DFT-r2SCAN predicts that the 99Ru Mössbauer spectrum of CaRuGa (P4/nmm, #129) has a Ru isomer shift δ (vs. Ru metal) of -0.52 mm/s, a quadrupole coupling eQV_zz at the Ru site of 0.74 mm/s, an electric field gradient Vzz at Ru of 9.61 ×10²¹ V/m² and an asymmetry parameter η of the Ru EFG tensor of 0.00. DFT-r2SCAN predicts that the 99Ru Mössbauer spectrum of NbRuRhIr (Pmmm, #47) has a Ru isomer shift δ (vs. Ru metal) of -0.07 mm/s, a quadrupole coupling eQV_zz at the Ru site of -0.12 mm/s, an electric field gradient Vzz at Ru of -1.61 ×10²¹ V/m² and an asymmetry parameter η of the Ru EFG tensor of 0.55. DFT-r2SCAN predicts that the 99Ru Mössbauer spectrum of KSr₂RuO₅ (Immm, #71) has a Ru isomer shift δ (vs. Ru metal) of 0.02 mm/s, a quadrupole coupling eQV_zz at the Ru site of 0.65 mm/s, an electric field gradient Vzz at Ru of 8.37 ×10²¹ V/m² and an asymmetry parameter η of the Ru EFG tensor of 0.33. DFT-r2SCAN predicts that the 99Ru Mössbauer spectrum of La2RuAu (P2/m) has a Ru isomer shift δ (vs. Ru metal) of 0.00 mm/s, a quadrupole coupling eQV_zz at the Ru site of -0.83 mm/s, an electric field gradient Vzz at Ru of -10.8 ×10²¹ V/m² and an asymmetry parameter η of the Ru EFG tensor of 0.18. DFT-r2SCAN gives the 99Ru Mössbauer spectrum of Ca₂MgRuO₆ (P2₁/c, #14) a Ru isomer shift δ (vs. Ru metal) of 0.32 mm/s, a quadrupole coupling eQV_zz at the Ru site of -0.34 mm/s, an electric field gradient Vzz at Ru of -4.36 ×10²¹ V/m² and an asymmetry parameter η of the Ru EFG tensor of 0.59. DFT-r2SCAN gives the 99Ru Mössbauer spectrum of RuAu5Zn6 (Cmmm) a Ru isomer shift δ (vs. Ru metal) of -0.71 mm/s, a quadrupole coupling eQV_zz at the Ru site of 0.26 mm/s, an electric field gradient Vzz at Ru of 3.36 ×10²¹ V/m² and an asymmetry parameter η of the Ru EFG tensor of 0.84. DFT-r2SCAN gives the 99Ru Mössbauer spectrum of Ru₂WAl (Fm3̄m, #225) a Ru isomer shift δ (vs. Ru metal) of -0.26 mm/s and a quadrupole coupling eQV_zz at the Ru site of 0.00 mm/s. r2SCAN+rVV10 gives the 99Ru Mössbauer spectrum of Ag₂RuBr₄F₂ (C2/m, #12) a Ru isomer shift δ (vs. Ru metal) of -0.35 mm/s, a quadrupole coupling eQV_zz at the Ru site of 0.65 mm/s, an electric field gradient Vzz at Ru of 8.39 ×10²¹ V/m² and an asymmetry parameter η of the Ru EFG tensor of 0.03. DFT-r2SCAN gives the 99Ru Mössbauer spectrum of La₄RuAl (C2/c, #15) a Ru isomer shift δ (vs. Ru metal) of 0.11 mm/s, a quadrupole coupling eQV_zz at the Ru site of 0.76 mm/s, an electric field gradient Vzz at Ru of 9.85 ×10²¹ V/m² and an asymmetry parameter η of the Ru EFG tensor of 0.74. DFT-r2SCAN gives the 99Ru Mössbauer spectrum of Sc₄RuAl (C2/c, #15) a Ru isomer shift δ (vs. Ru metal) of 0.32 mm/s, a quadrupole coupling eQV_zz at the Ru site of 1.06 mm/s, an electric field gradient Vzz at Ru of 13.6 ×10²¹ V/m² and an asymmetry parameter η of the Ru EFG tensor of 0.99. DFT-r2SCAN predicts that the 99Ru Mössbauer spectrum of HfCoRu2B (P4/mmm) has a Ru isomer shift δ (vs. Ru metal) of -0.19 mm/s, a quadrupole coupling eQV_zz at the Ru site of -0.64 mm/s, an electric field gradient Vzz at Ru of -8.22 ×10²¹ V/m² and an asymmetry parameter η of the Ru EFG tensor of 0.96. DFT-r2SCAN gives the 99Ru Mössbauer spectrum of YCoRuSi₂ (I4̄m2, #119) a Ru isomer shift δ (vs. Ru metal) of -0.19 mm/s, a quadrupole coupling eQV_zz at the Ru site of 0.08 mm/s, an electric field gradient Vzz at Ru of 0.97 ×10²¹ V/m² and an asymmetry parameter η of the Ru EFG tensor of 0.00. DFT-r2SCAN gives the 99Ru Mössbauer spectrum of ScRu₂Sb (Fm3̄m, #225) a Ru isomer shift δ (vs. Ru metal) of -0.68 mm/s and a quadrupole coupling eQV_zz at the Ru site of 0.00 mm/s. DFT-r2SCAN gives the 99Ru Mössbauer spectrum of K₃RuH₇ (Fmm2, #42) a Ru isomer shift δ (vs. Ru metal) of -0.12 mm/s, a quadrupole coupling eQV_zz at the Ru site of -0.74 mm/s, an electric field gradient Vzz at Ru of -9.60 ×10²¹ V/m² and an asymmetry parameter η of the Ru EFG tensor of 0.07. DFT-r2SCAN predicts that the 99Ru Mössbauer spectrum of RuPdPt₆ (P4/mmm, #123) has a Ru isomer shift δ (vs. Ru metal) of -0.39 mm/s, a quadrupole coupling eQV_zz at the Ru site of 0.11 mm/s, an electric field gradient Vzz at Ru of 1.43 ×10²¹ V/m² and an asymmetry parameter η of the Ru EFG tensor of 0.52. DFT-r2SCAN gives the 99Ru Mössbauer spectrum of Sc₃RuPt₂ (P3̄m1, #164) a Ru isomer shift δ (vs. Ru metal) of -0.14 mm/s, a quadrupole coupling eQV_zz at the Ru site of 0.00 mm/s, an electric field gradient Vzz at Ru of 0.032 ×10²¹ V/m² and an asymmetry parameter η of the Ru EFG tensor of 0.00. DFT-r2SCAN gives the 99Ru Mössbauer spectrum of Y₂NiRuGa₄ (Amm2, #38) a Ru isomer shift δ (vs. Ru metal) of -0.26 mm/s, a quadrupole coupling eQV_zz at the Ru site of 0.21 mm/s, an electric field gradient Vzz at Ru of 2.76 ×10²¹ V/m² and an asymmetry parameter η of the Ru EFG tensor of 0.70. DFT-r2SCAN predicts that the 99Ru Mössbauer spectrum of Ca₂YRuO₆ (P2₁/c, #14) has a Ru isomer shift δ (vs. Ru metal) of 0.07 mm/s, a quadrupole coupling eQV_zz at the Ru site of -0.11 mm/s, an electric field gradient Vzz at Ru of -1.46 ×10²¹ V/m² and an asymmetry parameter η of the Ru EFG tensor of 0.71. DFT-r2SCAN predicts that the 99Ru Mössbauer spectrum of Sc₃RuC₄ (C2/m, #12) has a Ru isomer shift δ (vs. Ru metal) of -0.23 mm/s, a quadrupole coupling eQV_zz at the Ru site of 1.08 mm/s, an electric field gradient Vzz at Ru of 13.9 ×10²¹ V/m² and an asymmetry parameter η of the Ru EFG tensor of 0.11. r2SCAN+rVV10 predicts that the 99Ru Mössbauer spectrum of Cs₂TlRuI₆ (R3̄, #148) has a Ru isomer shift δ (vs. Ru metal) of -0.75 mm/s, a quadrupole coupling eQV_zz at the Ru site of 1.32 mm/s, an electric field gradient Vzz at Ru of 17.0 ×10²¹ V/m² and an asymmetry parameter η of the Ru EFG tensor of 0.16. DFT-r2SCAN gives the 99Ru Mössbauer spectrum of Nb₃RuIr₂ (Cmmm, #65) a Ru isomer shift δ (vs. Ru metal) of -0.02 mm/s, a quadrupole coupling eQV_zz at the Ru site of 0.42 mm/s, an electric field gradient Vzz at Ru of 5.43 ×10²¹ V/m² and an asymmetry parameter η of the Ru EFG tensor of 0.02. DFT-r2SCAN predicts that the 99Ru Mössbauer spectrum of Sc₂RuGe₂ (P4/mbm, #127) has a Ru isomer shift δ (vs. Ru metal) of -0.44 mm/s, a quadrupole coupling eQV_zz at the Ru site of 0.34 mm/s, an electric field gradient Vzz at Ru of 4.45 ×10²¹ V/m² and an asymmetry parameter η of the Ru EFG tensor of 0.00. DFT-r2SCAN predicts that the 99Ru Mössbauer spectrum of La₂Ni₃RuSi₄ (P4̄m2, #115) has a Ru isomer shift δ (vs. Ru metal) of -0.21 mm/s, a quadrupole coupling eQV_zz at the Ru site of -0.06 mm/s, an electric field gradient Vzz at Ru of -0.77 ×10²¹ V/m² and an asymmetry parameter η of the Ru EFG tensor of 0.00. DFT-r2SCAN predicts that the 99Ru Mössbauer spectrum of Mg₂RuIrSn₄ (Amm2, #38) has a Ru isomer shift δ (vs. Ru metal) of -0.52 mm/s, a quadrupole coupling eQV_zz at the Ru site of -0.25 mm/s, an electric field gradient Vzz at Ru of -3.27 ×10²¹ V/m² and an asymmetry parameter η of the Ru EFG tensor of 0.95. DFT-r2SCAN gives the 99Ru Mössbauer spectrum of La₅Ru₂ (C2/c, #15) a Ru isomer shift δ (vs. Ru metal) of 0.15 mm/s, a quadrupole coupling eQV_zz at the Ru site of 0.90 mm/s, an electric field gradient Vzz at Ru of 11.6 ×10²¹ V/m² and an asymmetry parameter η of the Ru EFG tensor of 0.24. DFT-r2SCAN gives the 99Ru Mössbauer spectrum of K₃Ca₂RuO₆ (C2/m, #12) a Ru isomer shift δ (vs. Ru metal) of -0.04 mm/s, a quadrupole coupling eQV_zz at the Ru site of 0.05 mm/s, an electric field gradient Vzz at Ru of 0.62 ×10²¹ V/m² and an asymmetry parameter η of the Ru EFG tensor of 0.05. DFT-r2SCAN predicts that the 99Ru Mössbauer spectrum of Ru₂AlGe (P4/mmm, #123) has a Ru isomer shift δ (vs. Ru metal) of -0.53 mm/s, a quadrupole coupling eQV_zz at the Ru site of -0.08 mm/s, an electric field gradient Vzz at Ru of -1.07 ×10²¹ V/m² and an asymmetry parameter η of the Ru EFG tensor of 0.00. r2SCAN+rVV10 predicts that the 99Ru Mössbauer spectrum of TlAg2RuBr8 (P2/m) has a Ru isomer shift δ (vs. Ru metal) of -0.68 mm/s, a quadrupole coupling eQV_zz at the Ru site of -0.34 mm/s, an electric field gradient Vzz at Ru of -4.38 ×10²¹ V/m² and an asymmetry parameter η of the Ru EFG tensor of 0.05. DFT-r2SCAN gives the 99Ru Mössbauer spectrum of V2Ni3Ru (Cmmm) a Ru isomer shift δ (vs. Ru metal) of 0.12 mm/s, a quadrupole coupling eQV_zz at the Ru site of -0.38 mm/s, an electric field gradient Vzz at Ru of -4.96 ×10²¹ V/m² and an asymmetry parameter η of the Ru EFG tensor of 0.06. DFT-r2SCAN gives the 99Ru Mössbauer spectrum of MnFeRuSi (F4̄3m, #216) a Ru isomer shift δ (vs. Ru metal) of -0.19 mm/s, a quadrupole coupling eQV_zz at the Ru site of -0.04 mm/s, an electric field gradient Vzz at Ru of -0.50 ×10²¹ V/m² and an asymmetry parameter η of the Ru EFG tensor of 0.00. DFT-r2SCAN gives the 99Ru Mössbauer spectrum of RbCaRu₂O₈ (P3̄m1, #164) a Ru isomer shift δ (vs. Ru metal) of 0.61 mm/s, a quadrupole coupling eQV_zz at the Ru site of 0.19 mm/s, an electric field gradient Vzz at Ru of 2.50 ×10²¹ V/m² and an asymmetry parameter η of the Ru EFG tensor of 0.00. DFT-r2SCAN predicts that the 99Ru Mössbauer spectrum of ScTiRuRh (P4mm, #99) has a Ru isomer shift δ (vs. Ru metal) of -0.01 mm/s, a quadrupole coupling eQV_zz at the Ru site of 0.24 mm/s, an electric field gradient Vzz at Ru of 3.07 ×10²¹ V/m² and an asymmetry parameter η of the Ru EFG tensor of 0.00.